Simulation summary

rhombohedral InSbSTe2 (R3m, no. 160) by HSE06@PBE (remark: doubtful: the step to a band edge, which was taken from another method's bands, may not hold here) → calculated E_g 0.49 eV
trigonal YAlN2 (P3m1, no. 156) by GGA-PBE (remark: doubtful: it includes the strain energy of another functional's geometry) → formation enthalpy -1.20 eV/atom
NbMo2S3Se3 (P3m1), +1.5% biaxial strain in the (0001) plane by PBE+D3(BJ) → calculated E_g 0.00 eV
rhombohedral RbYS2 (R-3m, no. 166), under biaxial strain of +1% in the (11-20) plane by HSE06@PBE → calculated lowest direct bandgap 4.109 eV
CdI2-type hafnium(IV) sulfide by PBE+D3(BJ) → average volume per atom 21.6 Å^3/atom
rhombohedral bismuth monotelluride (BiTe) (R-3m, no. 166) by LDA → average DOS within approximately ±0.2 eV of the Fermi level 0.600 states/eV per atom, ⟨v_F⟩ 12.06 10⁵ m/s
hexagonal ZrWS4 (P-6m2, no. 187) by LDA (remark: doubtful) → average DOS within approximately ±0.2 eV of the Fermi level 0.206 states/eV per atom
alpha-lead difluoride (Pnma, no. 62), under biaxial strain of +1.2% in the (001) plane by vdW-DF-cx → calculated E_g 4.23 eV [lab value: unstrained PbF2 (phase not stated): band gap = 5.8 eV (300 K)]